r²SCAN+rVV10 run on Pm-3m LaPd3(111) on Fm-3m ThGe(100), fit 2 finished: work of separation W_sep = 2.16 J m⁻², shortest interatomic distance across the interface = 2.60 Å, work function of LaPd3 minus that of ThGe = -0.198 eV
r²SCAN+rVV10 run on hexagonal Nb2AlC(0001) on β-Ta2N(0001) finished: work of separation W_sep = 5.98 J m⁻², shortest interatomic distance across the interface = 2.20 Å, work function of Nb2AlC minus that of Ta2N = 0.0379 eV
r²SCAN+rVV10 run on Pm-3m BaMoO3(100) on Fm-3m VN(100) finished: work of separation W_sep = 3.54 J m⁻², shortest interatomic distance across the interface = 1.98 Å, work function of BaMoO3 minus that of VN = -0.457 eV
r²SCAN+rVV10 run on Im-3m Na(110) on Cmcm Hf3AlN(001), fit 3 finished: work of separation W_sep = 1.06 J m⁻², shortest interatomic distance across the interface = 3.01 Å, work function of Na minus that of Hf3AlN = -1.07 eV